rev-vdW-DF2 run on Nb(CH₃)₃Cl₂* dissociation into Nb(CH₃)₃Cl* and Cl* on Si-terminated NbSi₂(10-12) with 5.2 preadsorbed I atoms per nm², in-plane cell area 1.53 nm² (remark: this method missed its lab check on clean surfaces' barriers; the surface itself rearranges; the layer rearranges into a higher form than its reference, and a lower one may exist) finished: activation energy from the adsorbed reactant = 1.83 eV, transition-state energy relative to the gas-phase reactant = 1.18 eV
rev-vdW-DF2 run on elementary step CH₃C* → CH₂C* + H* on the Al/Cu-terminated θ-CuAl₂(101) surface (remark: this method missed its lab check) finished: activation energy from the adsorbed reactant = 1.03 eV
RPBE//rev-vdW-DF2 run on reaction H2* → 2 H* on Si-terminated PtSi(011) (axes b < a < c) precovered with 5.1 CH3 per nm², in-plane cell area 1.58 nm² finished: activation energy from the adsorbed reactant = 1.04 eV, Ea,rev (from separately adsorbed products) = 0.59 eV, transition-state energy relative to the gas-phase reactant = 1.06 eV, ΔEa,app (covered − clean), with gas-phase reference states = 0.55 eV
RPBE//rev-vdW-DF2 run on reaction TaH3Cp2* → TaH3(Cp)* + (Cp)* on N-terminated ε-TaN(10-11) (remark: an adsorbate's ring lies on the surface, and has nearly left its metal; it probably has a faster way to split) finished: activation energy from the adsorbed reactant = 0.49 eV
rev-vdW-DF2 run on *HCOOH → *COOH + *H on Mo(321) predosed with bromine to 6.3 atoms nm⁻², in-plane cell area 1.11 nm² (remark: this method missed its lab check on clean surfaces' barriers) finished: activation energy from the adsorbed reactant = 0.37 eV, Ea,rev (from separately adsorbed products) = 0.97 eV, ΔEa,app (covered − clean), with gas-phase reference states = 0.92 eV
optB88-vdW//rev-vdW-DF2 run on reaction Sc(Me-amd)Cp2* → Sc(cyclo[CCHCHCHCH])(Me-amd)(Cp)* + H* on Al/Sc-terminated Al3Sc(111) precovered with 3.4 C2H5 per nm², 2.03 nm² cell, Me-amd: N,N'-dimethylacetamidinate (remark: the same calculation in rev-vdW-DF2 missed its lab check on clean surfaces' barriers) finished: activation energy from the adsorbed reactant = 1.43 eV, transition-state energy relative to the gas-phase reactant = 0.34 eV
rev-vdW-DF2 run on *CH₃CH₂I → *C₂H₅ + *I on Ir(111) predosed with fluorine to 11.6 atoms nm⁻², in-plane cell area 1.03 nm² (remark: this method missed its lab check on clean surfaces' barriers) finished: activation energy from the adsorbed reactant = 0.43 eV, Ea,rev (from separately adsorbed products) = 1.65 eV, ΔEa,app (covered − clean), with gas-phase reference states = -0.99 eV
r2SCAN+rVV10//rev-vdW-DF2 run on the reaction CH3CH* → CH2CH* + H* on Al-terminated Ni2Al3(10-11) (remark: the same calculation in rev-vdW-DF2 missed its lab check) finished: activation energy from the adsorbed reactant = 1.09 eV
r2SCAN+rVV10//rev-vdW-DF2 run on O-transfer step from adsorbed CCHCHC(O)CCHCHC to the Pt(111) surface, CCHCHC(O)CCHCHC* → CCHCHCCCHCHC* + O* (remark: the same calculation in rev-vdW-DF2 missed its lab check) finished: activation energy from the adsorbed reactant = 1.57 eV
rev-vdW-DF2 run on elementary step AlHF* + * → AlH* + F* on NiAl(100) with Al termination (remark: this method missed its lab check) finished: activation energy from the adsorbed reactant = 0.46 eV
optB88-vdW//rev-vdW-DF2 run on reaction AlH(CH3)2* → Al(CH3)2* + H* on Al-terminated RuAl(100) precovered with 1.9 chd per nm², 1.61 nm² cell, chd: 1,3-cyclohexadiene (remark: the same calculation in rev-vdW-DF2 missed its lab check on clean surfaces' barriers; the program warned about an electronic state) finished: activation energy from the adsorbed reactant = 1.02 eV, Ea,rev (from separately adsorbed products) = 0.32 eV, transition-state energy relative to the gas-phase reactant = -1.05 eV
rev-vdW-DF2 run on reaction Ni(tmeda)Cl2* → Ni(CH3N(CH3)CH2CHN(CH3)CH3)Cl2* + H* on Ni(111), tmeda: tetramethylethylenediamine (remark: this method missed its lab check; the barrier may be far too high, as the path may not begin at the reactant's lowest pose; it probably has a faster way to split; only an estimate, as no saddle converged) finished: activation energy from the adsorbed reactant = 1.50 eV, transition-state energy relative to the gas-phase reactant = -0.71 eV
RPBE//rev-vdW-DF2 run on HF* → F* + H* step on Si-terminated TaSi₂(10-12) carrying a preadsorbed fluorine density of 19.6 per nm², in-plane cell area 1.53 nm² (remark: the surface itself rearranges; the layer rearranges into a lower form than its reference; the layer has a lower arrangement that the search missed; counts from the reactant's rearranged layer; the top may be too high, as its layer is in a higher form than the reactant's; may include a further rebuilding of the surface; a lower path, on which other bonds change too, may exist) finished: activation energy from the adsorbed reactant = 2.32 eV
r2SCAN+rVV10//rev-vdW-DF2 run on reaction (Cp)* → cyclo[CCHCHCHCH]* + H* on Sc/Si-terminated ScSi(010) (axes c < a < b) (remark: the same calculation in rev-vdW-DF2 missed its lab check) finished: activation energy from the adsorbed reactant = 1.66 eV
optB88-vdW//rev-vdW-DF2 run on CO₂* → CO* + O* on Si-terminated Mo₃Si(110) with 3.0 CO nm⁻² preadsorbed, in-plane cell area 1.35 nm² (remark: the same calculation in rev-vdW-DF2 missed its lab check on clean surfaces' barriers) finished: activation energy from the adsorbed reactant = 0.43 eV, Ea,rev (from separately adsorbed products) = 1.59 eV, ΔEa,app (covered − clean), with gas-phase reference states = 0.02 eV
rev-vdW-DF2 run on the reaction Mo(CH3NCH2)(N(CH3)2)* → Mo(N(CH3)2)* + CH3NCH2* on Mo/Si-terminated tetragonal MoSi2(110) (remark: this method missed its lab check; the saddle has no imaginary mode on a rigid slab; a much lower path may exist) finished: activation energy from the adsorbed reactant = 1.54 eV
r2SCAN+rVV10//rev-vdW-DF2 run on loss of one O atom from adsorbed CFO to the Ru(0001) surface, leaving CF* and O*, at an oxygen precoverage of 9.8 atoms per nm², in-plane cell area 1.02 nm² (remark: the same calculation in rev-vdW-DF2 missed its lab check on clean surfaces' barriers; the barrier may be too high, as the path starts above the reactants' lowest state; the layer rearranges into a higher form than its reference, and a lower one may exist) finished: activation energy from the adsorbed reactant = 1.73 eV, Ea,rev (from separately adsorbed products) = 1.64 eV, ΔEa,app (covered − clean), with gas-phase reference states = 1.05 eV
optB88-vdW//rev-vdW-DF2 run on the reaction SiHCl3* → SiHCl2* + Cl* on Ni/Si-terminated NiSi(111) precovered with 8.6 CO per nm², 1.16 nm² cell (remark: the same calculation in rev-vdW-DF2 missed its lab check on clean surfaces' barriers; the surface itself rearranges; the barrier may be too high, as the path starts above the reactants' lowest state; the layer rearranges into a higher form than its reference, and a lower one may exist; further bonds break past the saddle) finished: activation energy from the adsorbed reactant = 2.47 eV
r2SCAN+rVV10//rev-vdW-DF2 run on SiH₃Cl* → SiH₂Cl* + H* on CoSi₂(111), Si-terminated, 1.3 iPr-amd nm⁻² precoverage, 1.49 nm² cell, iPr-amd: N,N'-diisopropylacetamidinate (remark: the same calculation in rev-vdW-DF2 missed its lab check on clean surfaces' barriers; DFT didn't follow the whole path) finished: activation energy from the adsorbed reactant = 0.37 eV, Ea,rev (from separately adsorbed products) = 1.72 eV
r2SCAN+rVV10//rev-vdW-DF2 run on surface reaction Hf(NH₂)F₄(ads) → Hf(HF)(NH)F₃(ads) on HfN(100) with Hf/N termination (remark: the same calculation in rev-vdW-DF2 missed its lab check) finished: activation energy from the adsorbed reactant = 2.57 eV
rev-vdW-DF2 run on CC(O)O(ads) → CO₂(ads) + C(ads) on Rh(100) (remark: this method missed its lab check) finished: activation energy from the adsorbed reactant = 0.37 eV
RPBE//rev-vdW-DF2 run on reaction Ti(cyclo[CCHCHCHCHCH])(C6H6)* → Ti(C6H6)* + cyclo[CCHCHCHCHCH]* on Si/Ti-terminated C54-TiSi2(131) (axes a < b < c) finished: activation energy from the adsorbed reactant = 0.69 eV
rev-vdW-DF2 run on the reaction SiBrCH3* → SiCH3* + Br* on Si-terminated ZrSi2(021) (axes c < a < b) (remark: this method missed its lab check) finished: activation energy from the adsorbed reactant = 0.19 eV
rev-vdW-DF2 run on the reaction SiCl4* → SiCl3* + Cl* on Co/Si-terminated CoSi(100) precovered with 1.9 (Cp) per nm², 1.56 nm² cell (remark: this method missed its lab check on clean surfaces' barriers; DFT didn't follow the whole path) finished: activation energy from the adsorbed reactant = 0.36 eV
r2SCAN+rVV10//rev-vdW-DF2 run on dissociation Ni(CH₂CHCH₂)₂* → Ni(CH₂CHCH₂)(CH₂CCH₂)* + H* on the Ni-terminated δ-Ni₂Si(100) surface (axis setting b < a < c) precovered with 22.9 Ni atoms per nm², in-plane cell area 1.05 nm² (remark: the same calculation in rev-vdW-DF2 missed its lab check on clean surfaces' barriers; may include the slab's own magnetism; close to its periodic image, so may depend on the cell's size; an adsorbed state may be short-lived; the program warned about an electronic state; only an estimate, as no saddle converged) finished: activation energy from the adsorbed reactant = 0.90 eV
optB88-vdW//rev-vdW-DF2 run on adsorbed AlClI → adsorbed AlI + adsorbed Cl on η2-CuAl(001) with Al/Cu termination, lattice axes labelled so that b < c < a (remark: the same calculation in rev-vdW-DF2 missed its lab check) finished: activation energy from the adsorbed reactant = 0.36 eV
RPBE//rev-vdW-DF2 run on surface reaction AlI(a) → Al(a) + I(a) over Al/Co-terminated CoAl(110) precovered by P at 5.5 per nm², in-plane cell area 0.91 nm² (remark: the program warned about an electronic state) finished: activation energy from the adsorbed reactant = 1.36 eV
rev-vdW-DF2 run on reaction Mo(HN(CH3)2)(N(CH3)2)3(NH2)* → Mo(N(CH3)2)3(NH2)* + HN(CH3)2* on Mo/N-terminated β-Mo2N(001) (remark: this method missed its lab check; the barrier may be too low, as DFT didn't follow the whole path) finished: activation energy from the adsorbed reactant = 0.71 eV
optB88-vdW//rev-vdW-DF2 run on the reaction Si3H8* → SiH3SiH2SiH2* + H* on Si-terminated tetragonal WSi2(112) precovered with 14.5 Si per nm², 1.24 nm² cell (remark: the same calculation in rev-vdW-DF2 missed its lab check on clean surfaces' barriers; the surface itself rearranges; the layer rearranges into a lower form than its reference; an adsorbed state may be short-lived; the barrier may be far too high, as the path may not begin at the reactant's lowest pose; the search may have missed a lower arrangement of the layer) finished: activation energy from the adsorbed reactant = 0.71 eV
RPBE//rev-vdW-DF2 run on H-transfer step from adsorbed CH₂CCH₂ to the Co(0001) surface, CH₂CCH₂* → CH₂CCH* + H* (remark: the program warned about an electronic state; the saddle is mainly another motion than the bond's breaking) finished: activation energy from the adsorbed reactant = 0.29 eV
RPBE//rev-vdW-DF2 run on reaction Al(CH3)2Cl* → Al(CH3)2* + Cl* on Al-terminated γ-TiAl(110) precovered with 7.3 Br per nm², in-plane cell area 1.37 nm² (remark: the surface itself rearranges; the layer has a lower arrangement that the search missed; may include a further rebuilding of the surface) finished: activation energy from the adsorbed reactant = 0.56 eV
RPBE//rev-vdW-DF2 run on AlH₂(CH₃O)* → AlH(CH₃O)* + H* on D0₂₃-ZrAl₃(110), Al-terminated finished: activation energy from the adsorbed reactant = 0.26 eV, transition-state energy relative to the gas-phase reactant = -1.61 eV